DFT results

[HSE] AsFe3 (0001) [No. 194], slab thickness = 4.2 Å: near-Fermi-level density of states (DOS, window half-width ≈ 0.2 eV) = 0.377 states/eV per atom, spin polarisation in the vicinity of the Fermi level = -20.00 %, max. atomic spin moment ms = 3.275 μB